DFT results

Calculations on neutral Pt on the Se site (next to 3 Hf) in Hf1 Pt1 Se4 (space group No. 164) (relative to the pure elements, supercell of 24 atoms) with SevenNet-l3i5 (machine-learned potential) (remark: doubtful: it includes the strain energy of another functional's geometry) yield an E_form of 2.02 eV.

Calculations on neutral interstitial Sc in In1 O7 Sc1 Si2 (space group No. 5) (relative to the pure elements, supercell of 33 atoms) with GGA-PBEsol (remark: doubtful: it includes the strain energy of another functional's geometry) yield an E_form of 0.87 eV.

Calculations on the neutral Ti vacancy in O2 Ti1 (space group No. 227) (24-site supercell, μ_O at the O-rich limit) with MACE-MPA-0 (machine-learned potential) yield an E_form of 6.71 eV.

Calculations on a neutral Li interstitial in ordered Si0.5Ge0.5 (space group No. 44) (biaxially strained by +1.2% in the (110) plane, supercell of 32 atoms, silicon-rich) with GGA-PBEsol yield an E_form of 0.25 eV.